SrTiO3 (perovskite, 8 f.u. cell, 4 Ca in place of Sr), epitaxial (001) film, in-plane biaxial strain of -1%, single quasirandom supercell in space group Pm, a ≤ b in pseudocubic notation | PBEsol on r2SCAN+rVV10 geometries (remark: this method missed its lab check; for one orientation of the dopants) | optical dielectric constant ε_opt (E ∥ a) 6.20 | electronic dielectric constant ε_∞ along b 6.26 | ε^∞_cc 5.83
rutile TiO2 with 2 Ti replaced by Si in a supercell of 8 formula units, single SQS, zero stress, space group Cm, ideal rutile axes with a ≤ b | PBEsol (remark: the same calculation in PBEsol on the r2SCAN+rVV10 structure missed its lab check) | optical dielectric constant ε_opt (E ∥ a) 6.12 | electronic dielectric constant ε_∞ along b 6.12 | ε^∞_cc 7.28